HfO2 in Pca21, C on O's site, charge -1, spin 1/2, on the O site with 4 Hf at a mean 2.18 Å, about C1 symmetry, nucleus: Hf with 6 O at 2.05 to 2.26 Å and 1 C at 2.13 Å, 2.13 Å from the atom with the most spin / r2SCAN on HSE06 geometries (remark: the electron may be partly the host's own; the isotropic part lacks core polarization) / ¹⁷⁷Hf Fermi contact hyperfine interaction: 1.77 MHz / axial part (A∥ − A<sub>iso</sub>)/2 of the ¹⁷⁷Hf hyperfine tensor: 2.59 MHz
monoclinic ZrHfO<sub>4</sub> in Pc, #7, oxygen divacancy (Va<sub>O</sub>–Va<sub>O</sub>), polar orthorhombic phase, Hf and Zr in alternate (001) planes, charge +1, spin 1/2, on the O site with 1 Hf and 2 Zr at a mean 2.11 Å and the O site with 2 Hf and 2 Zr at a mean 2.19 Å, about C1 symmetry, nucleus: Hf with 7 O at 2.04 to 2.26 Å, 6.5 Å from the atom with the most spin / DD-PBE0 on HSE06 geometries (remark: the isotropic part lacks core polarization) / ¹⁷⁷Hf Fermi contact hyperfine interaction: 11.1 MHz / axial part (A∥ − A<sub>iso</sub>)/2 of the ¹⁷⁷Hf hyperfine tensor: 0.35 MHz
zircon-type HfSiO<sub>4</sub>, boron dopant on a silicon site (B<sub>Si</sub>), charge 0, spin 1/2, about Cs symmetry, nucleus: Hf with 8 O at 2.06 to 2.30 Å, 2.3 Å from the atom with the most spin / HSE06 (remark: the isotropic part lacks core polarization) / ¹⁷⁷Hf Fermi contact hyperfine interaction: -11.2 MHz / axial part (A∥ − A<sub>iso</sub>)/2 of the ¹⁷⁷Hf hyperfine tensor: -0.71 MHz